DFT results

Calculations on a (001)-oriented surface of orthorhombic SnMgSr (Pnma) (film 17.5 angstroms in thickness) with r2SCAN yield a surface energy of 0.74 J/m2.
With TM, we obtain for the (100) surface of BaAg2BiAs (P4/nmm) (9.4 Å film) (remark: doubtful: it includes the strain energy of another functional's geometry) a surface energy of 0.74 J/m2.